Simulation summary

According to TASK on r2SCAN geometries, heavily Nb-doped In₂O₃ (Ia-3) with 1.56% substitution on the In sublattice (4.8×10²⁰ cm⁻³) (periodic array of neutral dopants, site beside 6 O, at the undoped r2SCAN lattice, site symmetry 2, no spin-orbit coupling) (remark: the same calculation in HSE06 missed its lab check) has a computed change in the band gap on doping (between the host-like band edges) of 0.001 eV.

According to r²SCAN, an O atom (bonded to 2 In and 2 Ga; 3.41 Å from the defect) at an O vacancy holding one H (charge -1; as H on metal; the missing O was bonded to 2 In and 1 Ga; nearest metals Ga at 1.9 Å, In at 2.1 Å, In at 2.3 Å, In at 3.2 Å and Ga at 3.3 Å) in amorphous ternary oxide containing indium and gallium in a mole ratio of 2 to 1 (remark: not checked against measurements; a learned potential made the glass; metals trap two of the electrons, and in HSE06 such forms are almost never as stable as charge +1; without the cell's charged background, about 0.2 eV higher per unit of positive charge; with the core hole its sign may differ) has an initial-state O 1s binding-energy shift (relative to its element's mean in the defect-free film) of 0.24 eV and an initial-state O 1s binding-energy shift (relative to the same atom without the defect) of 0.19 eV.

At the RPBE//rev-vdW-DF2 level, Co/Si-terminated CoSi₂(110) with adsorbed CHC(C)NH₂ (remark: the same calculation in rev-vdW-DF2 missed its lab check) shows a formation energy (against CH4(g), NH3(g) and H2(g)) of 5.07 eV.

According to ωB97X-D3(BJ), the vapor-phase oxidative addition (OA) step MoI₄ + CH₄ → MoH(CH₃)I₄ has an activation entropy at 298 K and 1 bar (from separated reactants, singlet path) of -139.4 J/(mol K) and a zero-point contribution to the activation enthalpy (from separated reactants, singlet path) of -0.4 kJ/mol.

At the transition-state theory on r2SCAN+rVV10 level, the reaction TiCl4 → TiCl3* + Cl* (dissociative adsorption) on bare TiN(100) facet (1.16 nm² cell) (remark: this method missed its lab check on barriers; a structure isn't fully relaxed) shows a log10 of the rate constant of crossing the barrier in s⁻¹ (from the adsorbed state, 100 °C) of -3.5, a log10 of the rate constant of crossing the barrier in s⁻¹ (from the adsorbed state, 200 °C) of 0.1, a log10 of the rate constant of crossing the barrier in s⁻¹ (from the adsorbed state, 300 °C) of 2.5 and a log10 of the rate constant of crossing the barrier in s⁻¹ (from the adsorbed state, 400 °C) of 4.1.

At the LAK ΔSCF on r2SCAN geometries level, an In atom (neighbours O at 2.10, 2.11, 2.15 and 2.19 Å; H at 1.90 Å; nearest metal Zn at 3.22 Å; 1.9 Å from the defect) at an O vacancy holding two H (charge +2; as one H on metal and a hydroxyl; the missing O was bonded to 3 In and 1 Zn; nearest metals In at 2.2 Å, In at 2.4 Å, Zn at 2.5 Å, In at 3.1 Å and In at 3.2 Å) in In-Ga-Zn oxide (amorphous, 1:3:6 metal atomic ratio) (remark: not checked against measurements; a learned potential made the glass; without the cell's charged background, about 0.2 eV higher per unit of positive charge) shows a core-level In 3d binding-energy shift (relative to its element's mean in the defect-free film) of 0.34 eV.

At the r²SCAN level, an additional F atom in a-Ta₅₀C₂₅N₂₅ (mean over cells, most stable site half filled in equilibrium with ideal F2 gas) (remark: not checked against measurements; a site's energy may be too low, if the glass itself settled; a most stable site has a host atom moved to another place, and a lower one may have been missed; the glass itself settled at a site, which makes this unsure; a learned potential made the glass) shows a log10 of the gas pressure in bar (25 °C) of -122.5, a log10 of the gas pressure in bar (100 °C) of -96.1 and a log10 of the gas pressure in bar (400 °C) of -49.6.

At the rev-vdW-DF2 level, the band of the rock of CH2 bonded to C and Ir (mixed with the rock of CH3 bonded to C; one mode per cell) at the reacting site before the step Et* + H* → C2H6 (earlier: C2H6 dissociates at a bond to H) on clean Ir(111) surface (1.0 nm² cell) (remark: not checked against measurements) shows an infrared intensity (per cell, field normal to the surface) of 0.0 km/mol.

According to r2SCAN ΔSCF, an interstitial hydrogen atom complexed with carbon substituting for nitrogen in h-boron nitride (at the measured lattice, charge 0, atom: B with 2 N at 1.44 Å and 1 C at 1.52 Å, 1.5 Å from the defect) (remark: such values missed their lab check, which had only other elements) has a core-level B 1s binding-energy shift (relative to the perfect crystal) of -0.76 eV, an initial-state part of the B 1s shift (relative to the perfect crystal) of -0.66 eV and a final-state (screening) part of the B 1s shift (relative to the perfect crystal) of -0.10 eV.

At the HSE06 level, Ge on Zr's site next to Mg on Zr's site in monoclinic ZrO2 (P21/c) (charge -1, spin 1/2, about C1 symmetry, nucleus: O with 3 Zr at 2.12 to 2.16 Å and 1 O at 2.14 Å, 2.14 Å from the atom with the most spin) (remark: this charge is never the stable one) shows a principal ¹⁷O hyperfine value (smallest in size) of -5.24 MHz, a principal ¹⁷O hyperfine value (middle in size) of -5.51 MHz, a principal ¹⁷O hyperfine value (largest in size) of -203 MHz and a core-polarization part of the isotropic ¹⁷O hyperfine coupling of 56.5 MHz.

At the rev-vdW-DF2//r2SCAN+rVV10 level, the etch step Br2(g) → Br (on a further Ge) + Br (on the site's own Ge), with the surface's Ge-Ge and Ge-Ge (the named bond) parted, and Ge-H formed (the first reaction of Br2 near the Ge-Ge back bond of (*Ge)3GeH) on Ge(111), with one H on each top Ge atom (1.25 nm² cell) (remark: r2SCAN+rVV10 missed its lab check on barriers; a lower path may exist; another bond may react more easily) shows an activation barrier (from the adsorbed state) of 0.63 eV, a transition-state energy (relative to the separated reactants) of 0.16 eV, a reverse barrier of 0.82 eV and an overall barrier (largest rise from any state to a later one) of 0.63 eV.

According to rev-vdW-DF2, an ordered monolayer of the sulfonic acid C8H18O3S (R-SO3H → RSO3* + H*, R = octyl, H* on a surface anion) on clean (110) facet of RuO₂ (3.4 molecules per nm², 2 per cell) (remark: this kind of calculation missed its lab check; r2SCAN+rVV10's magnetism here may be an artefact; such tilts were far too large; without spin, though the layer may be magnetic) has a mean tilt of the tails from the surface normal of 53.5 degrees.

At the HSE06-D3(BJ)//r2SCAN+rVV10 level, the etch step (*O)3Si(OCH3) + HCl(g) → (*O)3SiCl + CH3OH(g) (HCl replacing OCH3) on (101) α-cristobalite SiO₂ bearing 4.9 OCH₃ groups per nm² (1.63 nm² cell) shows a lowest unoccupied level of the slab (after the step, with any gaseous product gone, relative to vacuum) of -0.62 eV.

At the r2SCAN ΔSCF on r2SCAN+rVV10 geometries level, a C atom (in C5H13InNO; bonded to 2 H, N and C) of the adsorbed product of the step O-InMe(dmp)* + H2O → O-In(OH)(dmp)* + CH4 (earlier: InMe2(dmp) binds at O-H and loses Me as CH4; dmp = 3-dimethylaminopropyl) on hydroxylated wurtzite ZnO(0001) surface with 5.6 OH per nm² in bridge sites (coverage 0.92 per nm²) (remark: not checked against measurements; the slab has an unscreened polarization field; the product may have lower forms) shows a core-level C 1s binding-energy shift (relative to C bonded to 2 H, N and C in gaseous InMe2(dmp)) of -1.88 eV, an initial-state part of the C 1s shift (relative to C bonded to 2 H, N and C in gaseous InMe2(dmp)) of -1.02 eV and a final-state (screening) part of the C 1s shift (relative to C bonded to 2 H, N and C in gaseous InMe2(dmp)) of -0.86 eV.

At the LAK on r2SCAN geometries level, an O atom (bonded to 1 In and 2 Ga at 1.86 to 2.13 Å) in In-Ga-Zn oxide (amorphous, 1:4:1 metal atomic ratio) (defect-free, quenched sample 5) (remark: such values missed their lab check; a learned potential made the glass) shows a quadrupole coupling C_Q of ¹⁷O of 4.82 MHz.

According to HSE06, a gallium monovacancy complexed with yttrium substituting for gallium in zinc blende gallium(III) phosphide (in the lowest form on its migration path) (remark: not checked against measurements) has a relaxation volume (charge -3, Fermi level at the valence band top) of 2.6 Å³ and a relaxation volume (charge -3, Fermi level at the conduction band bottom) of 12.2 Å³.

According to rev-vdW-DF2, a SiCl₄ surface species on the mixed Co–Si termination of CoSi(100) with cyclopentadienyl (Cp) preadsorbed at an areal density of 1.9 nm⁻² (1.56 nm² cell) (remark: this method missed its lab check on clean surfaces) has an adsorption energy (negative if bound) of -0.70 eV.

According to rev-vdW-DF2, adsorbed COOH on Ru(0001) bearing 0.6 preadsorbed 4-isopropyltoluene (p-cymene) molecules per nm² (1.59 nm² cell, cymene: p-cymene) (remark: this method missed its lab check on clean surfaces) has a formation energy (against H2O(g), CH4(g) and H2(g)) of 0.89 eV.

According to r2SCAN on HSE06 geometries, antimony substituting for nitrogen in wurtzite aluminium nitride (charge +1, spin 1/2, about C3v symmetry, nucleus: Al with 4 N at 1.85 to 1.95 Å and 1 Al at 2.61 Å, 4.73 Å from the atom with the most spin, mean of 3 alike) (remark: the isotropic part lacks core polarization) has an isotropic ²⁷Al hyperfine coupling a of 9.40 MHz and an axial ²⁷Al hyperfine coupling b (A∥ = a + 2b) of 1.70 MHz.

According to ωB97X-D3(BJ), the O-atom transfer RuH₂(PF₃)₃(g) + N₂O(g) → RuH₂(O)(PF₃)₃(g) + N₂(g) has a transition-state entropy at 298 K and 1 bar (relative to the separated reactants, triplet path, step 1 of 2) of -146.0 J/(mol K) and a zero-point contribution to the transition-state enthalpy (relative to the separated reactants, triplet path, step 1 of 2) of -4.6 kJ/mol.

At the r2SCAN+rVV10 level, one Cs atom on a free-standing h-BN sheet, one layer thick, with a 21.8° grain boundary built from 5-7 dislocation cores with N-N bonds (remark: this method missed its lab check) shows a binding energy (at its deepest site, against the free atom, positive if bound) of 0.54 eV, an energy relative to the free atom (at the transition state for passing through) of 9.26 eV, an energy relative to bulk Cs (at its deepest site) of 0.24 eV, an energy relative to bulk Cs (at the transition state for passing through) of 10.04 eV, an energy relative to an adatom on the pristine sheet (at its deepest site) of -0.26 eV and an energy relative to an adatom on the pristine sheet (at the transition state for passing through) of 9.54 eV.

At the r²SCAN level, a threefold-coordinated Ge atom with one dangling bond and three Ge neighbours, near the interface between HfO₂ and Ge(001) (0.7 Å into the Ge from interface 2, the lower (001) face of Ge against HfO2, total charge 0, reaction: Ge-H + HF → Ge-F + H2) (remark: one path at one site in one model; an end point may not be fully relaxed; more than one step, with one saddle converged; HSE06 and r2SCAN have different tops; not checked against measurements) shows a reverse barrier of 1.12 eV.

According to HISS + transition-state theory with r2SCAN prefactors, interstitial N₂ in amorphous In-Ga-O (In:Ga = 1:2) (mean over sites beside voids) (remark: a learned potential made the glass; not checked against measurements; a lower hop is often missed; one hop doesn't show how mobile it is) has a log10 of the lowest-barrier hop's rate per second (charge 0, N2 moves to another place, at 100 °C) of -11.7, a log10 of the lowest-barrier hop's rate per second (charge 0, N2 moves to another place, at 250 °C) of -4.7 and a log10 of the lowest-barrier hop's rate per second (charge 0, N2 moves to another place, at 400 °C) of -0.8.

At the r2SCAN molecular dynamics level, the recoil ejection of AlCl2 from the surface of initially bare Al(111), then modified (added Cl: 7.3 per nm²) (kick along the outward normal to the group AlCl2 as a whole, which has 2 Al-Cl bonds to the surface and whose Al lies 2.07 Å below the highest atom, 0.83 nm² cell at 0 K, one trajectory after a recoil of 6.847 eV) (remark: the fragment may still share charge with the slab where its flight was stopped) shows an angle of its flight from the normal (as the AlCl4 comes clear) of 2 degrees, a kinetic energy of its lateral motion (as the AlCl4 comes clear) of 0.00 eV, a kinetic energy of its rotation and vibration (as the AlCl4 comes clear) of 2.20 eV, a kinetic energy of the slab (as the AlCl4 comes clear) of 0.18 eV and a largest displacement in the slab (as the AlCl4 comes clear) of 0.50 Å.